- Al(C2H5)Br on Al-terminated ZrAl3(110) with the ZrAl₃-type (D0₂₃) structure: rev-vdW-DF2 shortest bond from adsorbate Al to surface Zr 2.80 Å, shortest bond from adsorbate Al to surface Al 2.86 Å, shortest bond from adsorbate Br to surface Al 2.54 Å, Al-Br bond length within the adsorbate 2.59 Å, Al-C bond length within the adsorbate 1.99 Å, longest C-H bond length within the adsorbate 1.11 Å